Q: What does PBE give for monoclinic W$_4$CdZnMg$_2$O$_{16}$ (C2) (remark: doubtful: it includes the strain energy of another functional's geometry)?
A: The excess enthalpy over a mechanical mixture of P2 MgZnW$_2$O$_8$ and P2 MgCdW$_2$O$_8$ is 3.841 meV per atom.